Computed values

## YMgAl in Imma
r2SCAN meta-GGA results
mean Bader basin volume V_Bader of Y: 19.7 Å3
mean Bader basin volume V_Bader of Mg: 9.1 Å3
mean Bader basin volume V_Bader of Al: 39.3 Å3

## MgMnRhCu in I-4m2
r2SCAN meta-GGA results
mean Bader basin volume V_Bader of Mg: 5.2 Å3
mean Bader basin volume V_Bader of Mn: 12.7 Å3
mean Bader basin volume V_Bader of Rh: 22.6 Å3
mean Bader basin volume V_Bader of Cu: 16.0 Å3

## LaCrTe3 in Pnma
r²SCAN+rVV10 results
mean Bader basin volume V_Bader of La: 22.8 Å3
mean Bader basin volume V_Bader of Cr: 12.4 Å3
mean Bader basin volume V_Bader of Te: 34.8 Å3

## Sr2CaLaPt in P4/mmm
r2SCAN meta-GGA results
mean Bader basin volume V_Bader of Sr: 26.9 Å3
mean Bader basin volume V_Bader of Ca: 61.2 Å3
mean Bader basin volume V_Bader of La: 45.9 Å3
mean Bader basin volume V_Bader of Pt: 48.5 Å3

## MgSn3 in I4/mmm
r2SCAN meta-GGA results
mean Bader basin volume V_Bader of Mg: 8.6 Å3
mean Bader basin volume V_Bader of Sn: 31.2 Å3

## Sr3Ag2I8 in C2/m
r²SCAN+rVV10 results
mean Bader basin volume V_Bader of Ag: 24.0 Å3
mean Bader basin volume V_Bader of Sr: 20.4 Å3
mean Bader basin volume V_Bader of I: 52.7 Å3

## strontium metasilicate in Pna21
r2SCAN meta-GGA results
mean Bader basin volume V_Bader of Sr: 18.7 Å3
mean Bader basin volume V_Bader of Si: 2.8 Å3
mean Bader basin volume V_Bader of O: 19.3 Å3

## La4Pd9Al24 in P-1
r2SCAN meta-GGA results
mean Bader basin volume V_Bader of La: 21.7 Å3
mean Bader basin volume V_Bader of Pd: 31.8 Å3
mean Bader basin volume V_Bader of Al: 11.8 Å3

## Y2Ni7Zn3 in P2/m
r2SCAN meta-GGA results
mean Bader basin volume V_Bader of Y: 14.7 Å3
mean Bader basin volume V_Bader of Ni: 13.9 Å3
mean Bader basin volume V_Bader of Zn: 13.9 Å3

## YCu6In6 in Immm
r2SCAN meta-GGA results
mean Bader basin volume V_Bader of Y: 16.4 Å3
mean Bader basin volume V_Bader of Cu: 14.6 Å3
mean Bader basin volume V_Bader of In: 20.4 Å3

## Sr2PaScSb4 in P2/m
r²SCAN+rVV10 results
mean Bader basin volume V_Bader of Sr: 20.6 Å3
mean Bader basin volume V_Bader of Pa: 23.6 Å3
mean Bader basin volume V_Bader of Sc: 13.0 Å3
mean Bader basin volume V_Bader of Sb: 44.5 Å3

## AlAsTe in Pca21
r2SCAN meta-GGA results
mean Bader basin volume V_Bader of Al: 7.5 Å3
mean Bader basin volume V_Bader of As: 28.6 Å3
mean Bader basin volume V_Bader of Te: 33.3 Å3

## CaMg3In7 in Cmcm
r2SCAN meta-GGA results
mean Bader basin volume V_Bader of Ca: 14.9 Å3
mean Bader basin volume V_Bader of Mg: 8.8 Å3
mean Bader basin volume V_Bader of In: 33.3 Å3

## NaH2F3 in Pnma
r2SCAN meta-GGA results
mean Bader basin volume V_Bader of Na: 8.1 Å3
mean Bader basin volume V_Bader of H: 0.9 Å3
mean Bader basin volume V_Bader of F: 18.3 Å3

## Ba2IrO4 in P4/mmm
r2SCAN meta-GGA results
mean Bader basin volume V_Bader of Ba: 24.3 Å3
mean Bader basin volume V_Bader of Ir: 16.9 Å3
mean Bader basin volume V_Bader of O: 15.7 Å3

## Ca2La3Sb3O14 in R-3m
r2SCAN meta-GGA results
mean Bader basin volume V_Bader of Ca: 11.7 Å3
mean Bader basin volume V_Bader of La: 18.2 Å3
mean Bader basin volume V_Bader of Sb: 9.2 Å3
mean Bader basin volume V_Bader of O: 14.3 Å3

## Ta3Rh4In in Pmma
r2SCAN meta-GGA results
mean Bader basin volume V_Bader of Ta: 13.8 Å3
mean Bader basin volume V_Bader of Rh: 17.6 Å3
mean Bader basin volume V_Bader of In: 15.1 Å3

## KSrCuI4 in P21/m
r²SCAN+rVV10 results
mean Bader basin volume V_Bader of K: 23.2 Å3
mean Bader basin volume V_Bader of Sr: 20.9 Å3
mean Bader basin volume V_Bader of Cu: 16.1 Å3
mean Bader basin volume V_Bader of I: 49.6 Å3

## Sc2PtCu in Fm-3m
r2SCAN meta-GGA results
mean Bader basin volume V_Bader of Sc: 10.7 Å3
mean Bader basin volume V_Bader of Pt: 28.8 Å3
mean Bader basin volume V_Bader of Cu: 19.0 Å3

## Pd2VAl in P4/mmm
r2SCAN meta-GGA results
mean Bader basin volume V_Bader of Pd: 20.0 Å3
mean Bader basin volume V_Bader of V: 11.9 Å3
mean Bader basin volume V_Bader of Al: 5.8 Å3

## SrPmAgTe3 in P21/m
r²SCAN+rVV10 results
mean Bader basin volume V_Bader of Ag: 21.5 Å3
mean Bader basin volume V_Bader of Sr: 20.7 Å3
mean Bader basin volume V_Bader of Pm: 20.2 Å3
mean Bader basin volume V_Bader of Te: 44.0 Å3

## CaLaMgZn in P4mm
r2SCAN meta-GGA results
mean Bader basin volume V_Bader of Ca: 16.8 Å3
mean Bader basin volume V_Bader of La: 29.2 Å3
mean Bader basin volume V_Bader of Mg: 35.6 Å3
mean Bader basin volume V_Bader of Zn: 32.4 Å3

## Y2Sn3Sb in I41/amd
r2SCAN meta-GGA results
mean Bader basin volume V_Bader of Y: 17.1 Å3
mean Bader basin volume V_Bader of Sn: 31.3 Å3
mean Bader basin volume V_Bader of Sb: 32.0 Å3

## ScMoMn4 in F-43m
r2SCAN meta-GGA results
mean Bader basin volume V_Bader of Sc: 10.7 Å3
mean Bader basin volume V_Bader of Mo: 20.8 Å3
mean Bader basin volume V_Bader of Mn: 14.7 Å3

## BaAuZnGa2 in I-4m2
r2SCAN meta-GGA results
mean Bader basin volume V_Bader of Ba: 25.9 Å3
mean Bader basin volume V_Bader of Au: 26.5 Å3
mean Bader basin volume V_Bader of Zn: 18.8 Å3
mean Bader basin volume V_Bader of Ga: 20.6 Å3

## LiAg2VO4 in I-4
r2SCAN meta-GGA results
mean Bader basin volume V_Bader of Li: 3.0 Å3
mean Bader basin volume V_Bader of Ag: 19.1 Å3
mean Bader basin volume V_Bader of V: 7.3 Å3
mean Bader basin volume V_Bader of O: 14.2 Å3

## Ca2Rh5AlSi2 in P4/mbm
r2SCAN meta-GGA results
mean Bader basin volume V_Bader of Ca: 11.8 Å3
mean Bader basin volume V_Bader of Rh: 20.8 Å3
mean Bader basin volume V_Bader of Al: 8.6 Å3
mean Bader basin volume V_Bader of Si: 10.4 Å3

## Hf2FeCo in P4/mmm
r2SCAN meta-GGA results
mean Bader basin volume V_Bader of Hf: 14.0 Å3
mean Bader basin volume V_Bader of Fe: 17.3 Å3
mean Bader basin volume V_Bader of Co: 17.4 Å3

## K2Tl2S3 in C2/m
r²SCAN+rVV10 results
mean Bader basin volume V_Bader of K: 21.9 Å3
mean Bader basin volume V_Bader of Tl: 30.7 Å3
mean Bader basin volume V_Bader of S: 34.5 Å3

## SrZn2Ga5 in Immm
r2SCAN meta-GGA results
mean Bader basin volume V_Bader of Sr: 19.7 Å3
mean Bader basin volume V_Bader of Zn: 17.6 Å3
mean Bader basin volume V_Bader of Ga: 20.1 Å3

## SrPdAu2 in R-3m
r2SCAN meta-GGA results
mean Bader basin volume V_Bader of Sr: 18.4 Å3
mean Bader basin volume V_Bader of Pd: 19.9 Å3
mean Bader basin volume V_Bader of Au: 22.9 Å3

## Nb2CBi2 in R-3m
r²SCAN+rVV10 results
mean Bader basin volume V_Bader of Nb: 14.1 Å3
mean Bader basin volume V_Bader of C: 12.0 Å3
mean Bader basin volume V_Bader of Bi: 31.9 Å3